Simulation summary

Q: What does LC-ωPBE give for substitutional I on the Cl site (I(Cl)) (site 2 of 3) in HgMnK2Cl6 [P-1] (1 in 18) (remark: not the ground state)?
A: The calculated widest gap in the density of states around E_F is 7.527 eV, the calculated E_LUMO − E_HOMO is 7.527 eV, the net μ_spin per cell is 15 Bohr magnetons and the largest local spin magnetic moment μ_spin is 4.558 Bohr magnetons.

Q: What does DFT-HSE06 give for substitutional In on the Ga site (In(Ga)) in ordered Ga0.25Al0.75As0.75Sb0.25 [Amm2] (25% In)?
A: The calculated widest gap in the density of states around E_F is 1.003 eV and the calculated E_LUMO − E_HOMO is 1.003 eV.